Computed values

| Compound | Space group | Theory | Volume [Å³/atom] |
|---|---|---|---|
| zinc-blende GaBi | - | r2SCAN+rVV10 | 31.5 |
| HfNbSb | I4/mmm, #139 | r2SCAN meta-GGA | 20.9 |
| Y2Pd4Ga3 | Cmce, #64 | r2SCAN meta-GGA | 17.8 |
| K2SnBr6 | P21/c | r2SCAN meta-GGA | 33.7 |